r2SCAN gives CaBeF<sub>4</sub> in I4<sub>1</sub>/amd, tetragonal a magnetization M of 0.00 μB per atom.
the study of a defect (r²SCAN+rVV10, against HSE06's band edges) predicts that Ge on As's site in irarsite (IrAsS) in P213 has a defect formation energy at mid-gap under the most favorable growth conditions of 0.20 eV.
r²SCAN+rVV10 gives LaZrN2 in R-3m a modulus of rigidity (G) of 120 GPa and a Young's modulus of 299 GPa.
r²SCAN+U gives Rb<sub>6</sub>MnW<sub>2</sub>O<sub>12</sub> in C2/m, monoclinic a modulus of rigidity (G) of 10 GPa and a Young's modulus of 27 GPa.
r²SCAN+U predicts that a neutral vanadium vacancy (Vac<sub>V</sub>) in AlV<sub>2</sub>O<sub>2</sub>(BO<sub>3</sub>) in Pbam, orthorhombic has a total magnetic moment change ΔM upon vacancy formation of 1 μ_B.
r2SCAN gives Ti<sub>3</sub>Al<sub>7</sub> in P-4m2, tetragonal an atomic volume of 15.6 Å³/atom.
the study of doping limits (r²SCAN, against HSE06's band edges) gives NaHg<sub>2</sub>GaSe<sub>4</sub> in I-4, tetragonal a p-type dopability limit above the valence band edge of 0.91 eV and an n-type doping limit below the conduction band minimum of -0.26 eV.
r²SCAN+rVV10 gives CaPtTeO<sub>6</sub> in P312, trigonal a heat of formation of -1.62 eV per atom.
r²SCAN+U predicts that WO<sub>3</sub> in I23, cubic has a B<sub>0</sub> of 45 GPa. As measured, WO3 (P21/c) has a bulk modulus of 27 GPa.
r2SCAN gives SrPb<sub>2</sub>Ir<sub>3</sub>O<sub>11</sub> in Pn-3, cubic a calculated density of 9.55 g cm⁻³, a formation energy with respect to competing phases of 63 meV/atom, an E<sub>coh</sub> per atom of 4.76 eV per atom and an electronic density of states at the Fermi level N(E<sub>F</sub>) of 0.43 per eV per atom.
HSE06 gives SrAlAsTe in Pca2<sub>1</sub>, orthorhombic a heat of formation of -1.12 eV per atom.
r2SCAN gives Sc<sub>2</sub>TaC<sub>2</sub>Br in P-6m2, hexagonal a B<sub>0</sub> of 136 GPa.